Computed values

Ba4Pt6O19 (barium platinum oxide) in I23, (3 1 0) slab / r²SCAN / surface energy 1.27 J/m^2